Simulation summary

| Formula | Space group | Case | Theory | Remark | Valence band maximum below the vacuum level [eV] |
|---|---|---|---|---|---|
| CrCs4Te4 | No. 121 | (110) surface, 15.9 Å film | DFT (PBEsol) | - | 3.42 |
| hexagonal La2O3 | - | (10-11) surface, 8.9 Å film | DFT (r2SCAN) | - | 2.37 |
| BiO8SbY2 | No. 65 | (010) surface, 7.2 Å film | DFT (PBEsol) | - | 7.23 |
| F8MgSb2 | - | neutral antimony vacancy (VSb) in a sheet, 33-atom cell | r2SCAN+D3(BJ)-ATM | - | 7.68 |
| AlInO3 | No. 161 | (11-20) surface, 5.1 Å film | DFT (PBEsol) | - | 6.46 |
| CsNa2F3 | Immm | (010) surface, 6.9 Å film | hybrid DFT (HSE06) | - | 7.24 |
| Br3CsIn | No. 2 | (010) surface, 7.5 Å film | TPSS | - | 5.73 |
| Br6CdMn2 | No. 12 | 2D form, 2 layers | DFT-LDA | - | 6.10 |
| CF2Y2 | No. 164 | (11-20) surface, 9.1 Å film | hybrid DFT (HSE06) | - | 3.22 |
| MgCdHg3Te5 | Imm2 | (010) surface, 6.9 Å film | DFT (PBEsol) | - | 4.97 |
| AgC2Na | No. 123 | (110) surface, 13.1 Å film | TASK | - | 5.42 |
| Ge2I6Sr | - | 2D form | DFT (r2SCAN) | - | 6.22 |
| In2Al2AsSb3 | P3m1 | (11-20) surface, 8.8 Å film | DFT (r2SCAN) | - | 5.18 |
| In2S3 | No. 70 | (010) surface, 10.7 Å film | r2SCAN+D3(BJ)-ATM | - | 6.19 |
| AlN2Ta | No. 156 | (11-20) surface, 9.3 Å film | TASK | - | 2.78 |
| CdS2Zn | No. 26 | (110) surface, 10.2 Å film | r2SCAN+D3(BJ)-ATM | - | 6.15 |
| Mg2N3Ta | - | film, in (100) orientation,, about 10 Å thick ({11-20} on the underlying hexagonal axes), with Zn for the outermost Mg | TM | - | 5.88 |
| orthorhombic perovskite BiInO3 | No. 33 | (010) surface, 5.6 Å film | DFT (PBEsol) | - | 5.20 |
| AgS2Sb | No. 62 | (100) surface, 12.3 Å film | PBEsol+D3(BJ) | - | 5.56 |
| As2Zn | No. 96 | (100) surface, 8.0 Å film | hybrid DFT (HSE06) | - | 4.78 |
| BCa2FN2 | No. 62 | (001) surface, 5.0 Å film | r2SCAN+D4 | - | 3.49 |
| AgNiO2 | - | film, in (001) orientation,, about 7 Å thick (on the ordered crystal's own axes) | hybrid DFT (HSE06) | - | 6.03 |
| Cd3SnSe4 | I-42m | (100) surface, 12.5 Å film | AM05 | - | 5.19 |
| F2ORe | - | bismuth atom occupying a rhenium lattice site (BiRe) in a sheet, 1 in 8 | DFT (PBEsol) | doubtful | 6.93 |
| CeNaSe2 | No. 166 | (11-20) surface, 12.7 Å film | hybrid DFT (HSE06) | - | 5.08 |
| AgS2Y | No. 156 | (11-20) surface, 6.0 Å film | DFT (PBEsol) | - | 4.99 |
| ClF2K | No. 166 | (11-20) surface, 8.6 Å film | DFT-LDA | - | 6.54 |
| Ba2CuP2O8 | - | (001) film, about 13 Å thick | DFT (r2SCAN) | not the ground state | 5.58 |
| HfPtSe2Te2 | No. 8 | 2D form, 2 layers | HSE06+D3(BJ) | doubtful | 5.23 |
| MoS6WZr | No. 8 | 2D form, 2 layers | rVV10 | - | 6.12 |
| KCaBr3 | R-3 | (11-20) surface, 7.6 Å film | DFT (PBEsol) | - | 6.74 |
| InMg2NaSe4 | No. 121 | (100) surface, 15.6 Å film | PBEsol+D3 | - | 5.30 |